DFT results

* AlGa₂BN₄ (Pm), under biaxial strain of -1% in the (001) plane: PBEsol (remark: doubtful) harmonic mean of the directional hole effective masses 0.578 m_0
* Sc₂CO (R3̄m), under biaxial strain of +1.6% in the (0001) plane: MACE-MPA-0 (machine-learned potential) strain energy 8.110 meV per atom, average in-plane stress (tensile positive) 6.520 GPa
* Cu₃Mg₂O₅ (Imm2): SevenNet-0 (machine-learned potential) E_f -1.30 eV per atom
* CdZnO2 (P3m1), +0.75% biaxial strain in the (0001) plane: LDA lowest ω_opt(Γ) (< 0 if imaginary) 47.97 cm⁻¹
* SnSi₉ (R3m): PET-MAD-S 1.6 (machine-learned potential) elastic constant C44 43.13 GPa, polycrystalline Poisson's ratio ν (Hill average) 0.248, hardness (Vickers, empirical estimate) 7.322 GPa, longitudinal wave velocity of the polycrystalline aggregate 7.094 km/s, transverse elastic wave velocity in the polycrystal 4.106 km/s, Debye temperature from elastic constants 488.4 K
* TaWSi₂ (P6̄m2): r2SCAN (remark: without LO-TO splitting) highest-frequency Γ mode without LO–TO splitting 428 cm⁻¹
* ZrHfN₂ (P4/mmm): RPBE DOS within ~0.2 eV of EF 0.319 states/eV per atom, average vF 9.947 10⁵ m/s
* Zn₂STe (P4̄m2), under biaxial strain of -2% in the (001) plane: PBEsol strain energy 5.369 meV per atom, average in-plane stress (tensile positive) -1.695 GPa